Simulation summary

At the B2GP-PLYP-D3(BJ)//ωB97X-D3(BJ) level, the gas-phase dissociation SiMeCl → SiCl + CH3 (remark: not checked against measurements) shows a bond dissociation energy at 0 K of 3.04 eV. According to PBE0-D3(BJ)//ωB97X-D3(BJ), the gas-phase dissociation IrOF → IrO + F (remark: not checked against measurements; a ground state's spin is unsure) has a bond dissociation energy at 0 K of 5.00 eV. At the PBE0-D3(BJ)//ωB97X-D3(BJ) level, the gas-phase bond fission of RuO₃ yielding RuO₂ + O (remark: not checked against measurements) shows a bond dissociation energy at 0 K of 4.17 eV. At the ωB97M-V//ωB97X-D3(BJ) level, the gas-phase dissociation SeEtCl → SeCl + C2H5 (remark: not checked against measurements) shows a bond dissociation energy at 0 K of 2.57 eV. At the r2SCAN-D4//ωB97X-D3(BJ) level, the gas-phase bond fission of SnHCl yielding SnH + Cl (remark: not checked against measurements) shows a bond dissociation energy at 0 K of 3.88 eV. At the PBE0-D3(BJ)//ωB97X-D3(BJ) level, the gas-phase dissociation Zn(NEtMe)2 → Zn(NEtMe) + NEtMe (remark: not checked against measurements) shows a bond dissociation energy at 0 K of 2.90 eV. According to ωB97M-V//ωB97X-D3(BJ), the gas-phase dissociation Ir(C5Me5)(CO) → Ir(C5Me5) + CO (remark: not checked against measurements; far from the other functionals; a ground state's spin is unsure) has a bond dissociation energy at 0 K of 2.78 eV. At the PBE0-D3(BJ)//ωB97X-D3(BJ) level, the gas-phase bond fission of GeHF yielding GeF + H (remark: not checked against measurements) shows a bond dissociation energy at 0 K of 2.71 eV. According to PBE0-D3(BJ)//ωB97X-D3(BJ), the gas-phase dissociation tBuNHNH2 → tBu + N2H3 (parent molecule: tert-butylhydrazine) (remark: not checked against measurements) has a bond dissociation energy at 0 K of 2.49 eV. According to r2SCAN-D4//ωB97X-D3(BJ), the gas-phase dissociation CuCp(C2Me2) → CuCp + MeC≡CMe (C2Me2: 2-butyne) (remark: not checked against measurements) has a bond dissociation energy at 0 K of 2.14 eV. At the ωB97M-V//ωB97X-D3(BJ) level, the gas-phase bond fission of ScOF yielding ScF + O (remark: not checked against measurements; spin-contaminated) shows a bond dissociation energy at 0 K of 6.57 eV. According to PBE0-D3(BJ)//ωB97X-D3(BJ), the gas-phase dissociation BH3(SMe2) → BH2(SMe2) + H (remark: not checked against measurements) has a bond dissociation energy at 0 K of 3.84 eV.